With r²SCAN+rVV10, we obtain for KAuSe2 (P4/mbm, no. 127) a distance to the convex hull of 0.0 meV atom⁻¹, a cohesive energy of 3.22 eV atom⁻¹, a volumetric mass density of 6.09 g/cm^3 and an E_form (SOC) of -0.689 eV atom⁻¹.
With PBEsol + SOC, we obtain for Hf6RhSb2 (P-62m, no. 189) a resistivity temperature coefficient α at 300 K of 0.35 % per K, a specific electrical resistance at 77 K of 8.8 μΩ cm, a 8 nm wire resistivity at 300 K along the best of three axes of 23 μΩ cm, a current-weighted MFP at 300 K of 4.0 nm, a Drude relaxation time at 300 K of 9.5 fs and an electron thermal conductivity k_e at 300 K (WF law) of 16 W m⁻¹ K⁻¹.
With DFT (r2SCAN), we obtain for InSnF7 (P21/c, no. 14) a highest polar LO phonon frequency of 668 cm-1.
Calculations on CoNi7Si8 (P-1, no. 2) (for T = 600 K) with DFT (r2SCAN) yield a median heat-carrier MFP of 19 nm, a median group speed of heat-conducting phonon modes of 4.0 km/s and a median phonon lifetime (heat-carrying modes) of 4.4 ps.
With DFT (r2SCAN), we obtain for K2Li14Zr3O14 (Immm, no. 71) (remark: without LO-TO splitting) a highest optical phonon frequency at Γ of 743 cm-1.
Calculations on Mn2CrTaO6 (R3, no. 146) with r²SCAN+U yield a phonon contribution to the Helmholtz free energy (T = 50 K) of 65 meV atom⁻¹, a phonon contribution to the Helmholtz free energy (T = 100 K) of 63 meV atom⁻¹, a phonon contribution to the Helmholtz free energy (T = 200 K) of 54 meV atom⁻¹, a phonon contribution to the Helmholtz free energy (T = 298 K) of 38 meV atom⁻¹, a phonon contribution to the Helmholtz free energy (T = 600 K) of -48 meV atom⁻¹ and a phonon contribution to the Helmholtz free energy (T = 1000 K) of -219 meV atom⁻¹.
Calculations on LaPtAgAl2 (P4/nmm, no. 129) with DFT (r2SCAN) yield a plasma energy ħω_p of 4.5 eV, a root-mean-square Fermi velocity of 0.52 ×10⁶ m/s, a logarithmic average phonon frequency ω_log of 10 meV, a ħω̄_2 of 16 meV, a λ⟨ω²⟩ of 150 meV² and a λ-weighted median phonon energy of 9.9 meV.
Calculations on YBiO4 (C2/c, no. 15) with r²SCAN + SOC (remark: The undoped crystal's own electrons and holes change the coefficient by 10 μV/K or more up to 10¹⁸ per cm³ at 900 K, and the second set's often at heavier doping and lower temperature too. Those values hang on the gap, and on giving electrons and holes the same relaxation time. r2SCAN usually makes a gap too narrow. HSE06 gives these bands a gap of 2.27 eV) yield a n_i at 900 K of 6.7e+16 cm^-3.